Q: What does r2SCAN+rVV10 give for a neutral zinc-site vacancy (V_Zn) (next to 4 Se) in Cd2Zn2SSe3 in Amm2, #38 (32-atom cell) (remark: doubtful: the moment doesn't fit the electron count, so bands are partly filled on this k-mesh)?
A: The net μ_spin per cell is 1.161 Bohr magnetons and the maximum local spin moment is 0.198 Bohr magnetons.

Q: What does r2SCAN+D3(BJ)-ATM give for a neutral palladium-site vacancy (V_Pd) in MgPdCuO4 in Imma, #74 (28-atom cell)?
A: The net μ_spin per cell is 8 Bohr magnetons and the maximum local spin moment is 1.002 Bohr magnetons.

Task: estimate the TM result for a neutral tin self-interstitial (Sn_i) in SnPtS4 in P-3m1, #164 (36-atom cell) (remark: doubtful).
Answer: net μ_spin per cell 0.188 Bohr magnetons and maximum local spin moment 0.011 Bohr magnetons

Task: estimate the r²SCAN result for Au substituting for Zr (8-fold site) in Zr3GeO8 in I-42m (1 in 6).
Answer: net μ_spin per cell 1 Bohr magnetons and maximum local spin moment 0.364 Bohr magnetons

Task: estimate the GGA-PBEsol result for cadmium substituting for tungsten (Cd_W) in monoclinic MgWO4 (1 in 4).
Answer: net μ_spin per cell 4 Bohr magnetons and maximum local spin moment 0.845 Bohr magnetons

Q: What does GGA-PBEsol give for Pd substituting for Si (site 1 of 2) in SiO2 in C2/m (1 in 12) (remark: doubtful: it relaxed to a cell whose proportions differ from the given one's by over 8%)?
A: The net μ_spin per cell is 2 Bohr magnetons and the maximum local spin moment is 0.799 Bohr magnetons.

Task: estimate the r2SCAN+SOC result for ruthenium substituting for germanium (Ru_Ge) in ilmenite-type MgGeO3 (25% Ru).
Answer: net μ_spin per cell 1.993 Bohr magnetons, maximum local spin moment 1.550 Bohr magnetons and highest atom-resolved orbital moment m_L in absolute value 0.023 Bohr magnetons

Task: estimate the optB86b-vdW result for nitrogen substituting for oxygen (N_O) (site 8 of 8) in Ta3NbO10 in Cm, #8 (5% N).
Answer: net μ_spin per cell 1 Bohr magnetons and maximum local spin moment 0.472 Bohr magnetons

Q: What does HSE give for a neutral oxygen-site vacancy (V_O) (2-fold site) in K2SrCr2O8 in R-3m, #166 (52-atom cell)?
A: The net μ_spin per cell is 2 Bohr magnetons and the maximum local spin moment is 1.923 Bohr magnetons.

Task: estimate the r²SCAN result for bromine substituting for oxygen (Br_O) (site 1 of 4) in n = 3 Ruddlesden–Popper Sr4Ti3O10 (10% Br).
Answer: net μ_spin per cell 1 Bohr magnetons and maximum local spin moment 0.695 Bohr magnetons

Q: What does GGA-PBEsol give for Sn substituting for Sb (site 3 of 5) in Ga4Al2AsSb5 in P3m1 (1 in 20) (remark: doubtful: the moment doesn't fit the electron count, so bands are partly filled on this k-mesh)?
A: The net μ_spin per cell is 0.555 Bohr magnetons and the maximum local spin moment is 0.061 Bohr magnetons.

Q: What does PBEsol+D3(BJ) give for lead substituting for indium (Pb_In) in InGaSeTe in P63mc, #186 (1 in 8) (remark: doubtful: the moment doesn't fit the electron count, so bands are partly filled on this k-mesh)?
A: The net μ_spin per cell is 0.558 Bohr magnetons and the maximum local spin moment is 0.067 Bohr magnetons.

Q: What does MS-PBEl give for a neutral lithium interstitial defect (Li_i) in Na3Mg2BiO6 in C2/m, #12 (36-atom cell)?
A: The net μ_spin per cell is 0.926 Bohr magnetons and the maximum local spin moment is 0.164 Bohr magnetons.

Q: What does LDA give for Sb substituting for Mg in MgSiO3 post-perovskite in Cmcm (1 in 12)?
A: The net μ_spin per cell is 1 Bohr magnetons and the maximum local spin moment is 0.272 Bohr magnetons.

Q: What does GGA-PBEsol give for fluorine substituting for oxygen (F_O) (site 2 of 3) in CsTaP2O8 in C2/m, #12 (1 in 24)?
A: The net μ_spin per cell is 0.998 Bohr magnetons and the maximum local spin moment is 0.166 Bohr magnetons.

Q: What does HSE12 give for a neutral oxygen-site vacancy (V_O) (site 2 of 2) in PtNiPb2O6 in R3, #146 (40-atom cell) (remark: not the ground state)?
A: The net μ_spin per cell is 8 Bohr magnetons and the maximum local spin moment is 1.767 Bohr magnetons.